Calculated properties

bare Ru(0001), reaction Hf(NMe2)4 → C8H23HfN4* + H* (by C-H scission; Hf(NMe2)4 = tetrakis(dimethylamido)hafnium) at a full inhibitor layer of hexafluoroacetylacetone (enol) (bound by Hhfac → C5HO2F6* + ½ H2; 2.5 per nm²), 1.57 nm² cell, gas at 10 Pa
functional: transition-state theory on optB88-vdW//r2SCAN+rVV10
remark: not checked against measurements; a product has no bond to the surface, and might desorb; assumes that the H is carried off; the inhibitors move aside, over an unknown barrier; with estimated vibrations
log₁₀ of the net reaction rate per surface site (s⁻¹) at 150 °C, side reactions ignored: -2.5
log₁₀ of the net reaction rate per surface site (s⁻¹) at 250 °C, side reactions ignored: -3.3
log₁₀ of the net reaction rate per surface site (s⁻¹) at 350 °C, side reactions ignored: -3.8

methylated a-SiO2 slab modeling SiOCH, bearing 2.8 Si-CH3 groups and 1.4 OH groups per nm², reaction RuCpEt(CO)2 → Ru(C5H5)Et(CO)* + CO (RuCpEt(CO)2 = dicarbonyl(cyclopentadienyl)(ethyl)ruthenium) at a full inhibitor layer of (dimethylamino)trimethylsilane (bound by SiMe3(NMe2) + H* → SiC3H9* + C2H7N; 0.7 per nm²), 1.45 nm² cell, gas at 10 Pa
functional: transition-state theory on r2SCAN+rVV10
remark: not checked against measurements; an unconfirmed saddle; one patch of a glass that a learned potential made; the separated products may be too high; the slab may have a lower form; with estimated vibrations
log₁₀ of the net reaction rate per surface site (s⁻¹) at 150 °C, side reactions ignored: -23.0
log₁₀ of the net reaction rate per surface site (s⁻¹) at 250 °C, side reactions ignored: -18.9
log₁₀ of the net reaction rate per surface site (s⁻¹) at 350 °C, side reactions ignored: -16.1

bare W(110), reaction [C5H7O2]* + HfCp(NMe2)3 → NMe2* + [C5H7O2]Hf(C5H5)(NMe2)2* (HfCp(NMe2)3 = (cyclopentadienyl)tris(dimethylamido)hafnium) at a full inhibitor layer of acetylacetone (enol) (bound by Hacac → C5H7O2* + ½ H2; 2.7 per nm²), 1.48 nm² cell, gas at 10 Pa
functional: transition-state theory on optB88-vdW//r2SCAN+rVV10
remark: not checked against measurements; from a constrained structure, not a true saddle; the final products' energy is unknown; with estimated vibrations
log₁₀ of the net reaction rate per surface site (s⁻¹) at 150 °C, side reactions ignored: -50.4
log₁₀ of the net reaction rate per surface site (s⁻¹) at 250 °C, side reactions ignored: -42.2
log₁₀ of the net reaction rate per surface site (s⁻¹) at 350 °C, side reactions ignored: -36.5

amorphous HfO2 with 6.7 OH per nm², reaction O-H* + Hf(MeCp)2Me(OMe) → O-Hf(MeCp)2(OMe)* + CH4 (Hf(MeCp)2Me(OMe) = methoxo(methyl)bis(methylcyclopentadienyl)hafnium) at a full inhibitor layer of bis(dimethylamino)dimethylsilane (bound by SiMe2(NMe2)2 + H* → SiC4H12N* + C2H7N; 1.7 per nm²), 1.19 nm² cell, gas at 10 Pa
functional: transition-state theory on r2SCAN+rVV10
remark: not checked against measurements; a surface atom is drawn up, over an unknown barrier; an unconfirmed saddle; one patch of a glass that a learned potential made; the separated products may be too high; with estimated vibrations
log₁₀ of the net reaction rate per surface site (s⁻¹) at 150 °C, side reactions ignored: -22.1
log₁₀ of the net reaction rate per surface site (s⁻¹) at 250 °C, side reactions ignored: -18.8
log₁₀ of the net reaction rate per surface site (s⁻¹) at 350 °C, side reactions ignored: -16.5

Mo(110)-(2×1)-O (0.5 ML, threefold hollow sites), reaction aniline → C6H6N* + H* (by C-H scission, on the surface's metal atoms), 1.12 nm² cell, gas at 10 Pa
functional: transition-state theory on r2SCAN+rVV10
remark: this method missed its lab check on sticking probabilities; assumes that the H is carried off; with estimated vibrations
log₁₀ of the net reaction rate per surface site (s⁻¹) at 150 °C, side reactions ignored: -0.3
log₁₀ of the net reaction rate per surface site (s⁻¹) at 250 °C, side reactions ignored: 0.7
log₁₀ of the net reaction rate per surface site (s⁻¹) at 350 °C, side reactions ignored: 0.4
log₁₀ of the net reaction rate per surface site (s⁻¹) at 450 °C, side reactions ignored: 0.2

amorphous Al2O3 surface with an OH density of 7.2 nm⁻², reaction O-H* + Hf(NMe2)4 → O-Hf(NMe2)3* + HNMe2 (Hf(NMe2)4 = tetrakis(dimethylamido)hafnium) at a full inhibitor layer of acetic acid (bound by AcOH + OH* → C2H3O2* + H2O; 5.4 per nm²), 1.11 nm² cell, gas at 10 Pa
functional: transition-state theory on rev-vdW-DF2//r2SCAN+rVV10
remark: not checked against measurements; a surface atom is drawn up, over an unknown barrier; one patch of a glass that a learned potential made; the reference layer relaxed to a lower form; the slab has a lower form; with estimated vibrations
log₁₀ of the net reaction rate per surface site (s⁻¹) at 150 °C, side reactions ignored: -21.8
log₁₀ of the net reaction rate per surface site (s⁻¹) at 250 °C, side reactions ignored: -18.7
log₁₀ of the net reaction rate per surface site (s⁻¹) at 350 °C, side reactions ignored: -16.5

bare TiN(100) surface, reaction InCp → In* + C5H5* (InCp = (cyclopentadienyl)indium), 1.16 nm² cell, gas at 10 Pa
functional: transition-state theory on r2SCAN+rVV10
remark: this method missed its lab check on sticking probabilities; a lower path may exist; its electronic state is in doubt; the product can fall back, so it assumes a further step that takes 1 s
log₁₀ of the net reaction rate per surface site (s⁻¹) at 150 °C, side reactions ignored: 2.4
log₁₀ of the net reaction rate per surface site (s⁻¹) at 250 °C, side reactions ignored: -0.4
log₁₀ of the net reaction rate per surface site (s⁻¹) at 350 °C, side reactions ignored: -2.3
log₁₀ of the net reaction rate per surface site (s⁻¹) at 450 °C, side reactions ignored: -3.6

amorphous Si3N4 with 4.3 NH2 and 4.3 NH per nm², reaction N-H* + Ru(EtCp)2 → N-Ru(EtCp)* + EtCpH (Ru(EtCp)2 = bis(ethylcyclopentadienyl)ruthenium) at a full inhibitor layer of butyltrihydroxysilane (bound by Si(nBu)(OH)3 + NH2* → SiC4H11O3* + NH3; 3.4 per nm²), less one molecule per cell,, 1.16 nm² cell, gas at 10 Pa
functional: transition-state theory on ωB97M-V//r2SCAN+rVV10
remark: not checked against measurements; an unconfirmed saddle; its edge-sharing tetrahedra may be unusually reactive; one patch of a glass that a learned potential made; the reference layer relaxed to a lower form; the separated products may be too high; the slab has a lower form; with estimated vibrations
log₁₀ of the net reaction rate per surface site (s⁻¹) at 150 °C, side reactions ignored: -32.0
log₁₀ of the net reaction rate per surface site (s⁻¹) at 250 °C, side reactions ignored: -25.0
log₁₀ of the net reaction rate per surface site (s⁻¹) at 350 °C, side reactions ignored: -21.2

hydroxylated monoclinic ZrO2(-111), with 4.5 bridging OH per nm², reaction [C4H9S]* + Ru(tmm)(CO)3 → [C4H9S]Ru(tmm)(CO)2* + CO (Ru(tmm)(CO)3 = tricarbonyl(trimethylenemethane)ruthenium) at a full inhibitor layer of butanethiol (bound by BuSH + OH* → C4H9S* + H2O; 3.0 per nm²), 1.33 nm² cell, gas at 10 Pa
functional: transition-state theory on ωB97M-V//r2SCAN+rVV10
remark: not checked against measurements; an unconfirmed saddle; with estimated vibrations
log₁₀ of the net reaction rate per surface site (s⁻¹) at 150 °C, side reactions ignored: -11.2
log₁₀ of the net reaction rate per surface site (s⁻¹) at 250 °C, side reactions ignored: -9.2
log₁₀ of the net reaction rate per surface site (s⁻¹) at 350 °C, side reactions ignored: -7.8

bare Cu(111), reaction Hf(NMe2)4 → C8H23HfN4* + H* (by C-H scission; Hf(NMe2)4 = tetrakis(dimethylamido)hafnium) at a full inhibitor layer of hexanethiol (bound by HexSH → C6H13S* + ½ H2; 6.1 per nm²), 1.48 nm² cell, gas at 10 Pa
functional: transition-state theory on optB88-vdW//r2SCAN+rVV10
remark: not checked against measurements; a surface atom is drawn up, over an unknown barrier; an inhibitor lifts off the surface, over an unknown barrier; from a constrained structure, not a true saddle; includes a rearrangement of the surface; the final products' energy is unknown; with estimated vibrations
log₁₀ of the net reaction rate per surface site (s⁻¹) at 150 °C, side reactions ignored: -42.2
log₁₀ of the net reaction rate per surface site (s⁻¹) at 250 °C, side reactions ignored: -35.2
log₁₀ of the net reaction rate per surface site (s⁻¹) at 350 °C, side reactions ignored: -30.4